At the r²SCAN level, magnesium zinc sulfide (Mg2Zn3S5) [Imm2] shows an energy of formation of -1.25 eV/atom.

At the HSE06 level, intermetallic CdMo11Ir4 [Immm] (small pair separation) (remark: doubtful: it includes the strain energy of another functional's geometry) shows an interaction energy of the pair (negative for attraction) of -0.178 eV.

At the vdW-DF-C09 level, the (100) surface plane of cadmium zinc sulfide (CdZnS2) [Pmn21] (5.9 Å slab) (remark: doubtful: it includes the strain energy of another functional's geometry) shows a surface energy of 0.63 J/m2.

At the AM05 level, a neutral vacant H site (2-fold site) in barium calcium titanium hydride (BaCa2Ti2H14) [I4/mmm] (calculated in a cell of 38 atoms) shows a calculated gap between filled and empty levels of 0.076 eV.

At the PBEsol level, a slab cut parallel to the (110) plane of intermetallic Ta3Cr (around 9 angstroms thick, outermost chromium swapped out for tungsten) shows a work function of 4.85 eV.

According to PBEsol, the (001) surface plane of copper indium silicide (Cu2InSi) [P21/m] (12.5 Å slab) has a surface energy of 0.84 J/m2.

According to r2SCAN+rVV10, a neutral native Ta interstitial in Zr2TaSe5Te [P1] (calculated in a cell of 36 atoms) has a density of states within about 0.4 eV of the Fermi level of 0.408 states/eV per atom.

At the AM05 level, Ta3W3Si2Ge [P-62m] (remark: doubtful: it includes the strain energy of another functional's geometry) shows an energy of mixing from TaWSi and TaWGe in the P-62m structure of 49.50 meV/atom.

According to PBEsol, a neutral vacant Zn site in intermetallic Ti2ZnGa [P4/mmm] (calculated in a cell of 32 atoms) has a density of states within about 0.4 eV of the Fermi level of 0.900 states/eV per atom.

According to optB88-vdW, a neutral vacant N site (site 3 of 5) in gallium aluminum nitride (Ga2Al3N5) [R3m] (calculated in a cell of 40 atoms) (remark: doubtful) has a net spin moment of the cell of 0.121 μB and a largest spin moment on one atom of 0.016 μB.

According to r²SCAN, Se substituting for O (2-fold site) in IrCu2O5 [C2/c] (1 in 30) has a lattice constant a of 9.681 Å, a lattice constant b of 5.410 Å, a lattice constant c of 7.159 Å, a mean distance from the doped site to its 2 nearest neighbours of 2.313 Å and a change in volume per atom of 3.520 %.

At the r2SCAN+rVV10 level, NiCu7Zn4 [P-1] shows a density of states within about 0.4 eV of the Fermi level of 0.319 states/eV per atom.

According to r²SCAN, a neutral Ag antisite on the In site (site 1 of 2) in intermetallic Ag12In3Sn [Fmmm] (calculated in a cell of 32 atoms) has a density of states within about 0.4 eV of the Fermi level of 0.300 states/eV per atom.

At the r²SCAN level, a neutral vacant As site (8-fold site) in barium strontium zinc arsenide (BaSrZnAs2) [Cmc21] (calculated in a cell of 30 atoms) shows a net spin moment of the cell of 1 μB and a largest spin moment on one atom of 0.113 μB.

At the PBEsol level, an Al-for-Nb substitution in intermetallic Nb3Ir [Pm-3n] (1/24 substitution) shows a substitution energy of -0.19 eV.

At the WC level, a F-for-O substitution (5-fold site) in Rb2Sb2Al2O7 [P-3m1] (1/14 substitution) (remark: doubtful: it includes the strain energy of another functional's geometry) shows a substitution energy of -0.21 eV.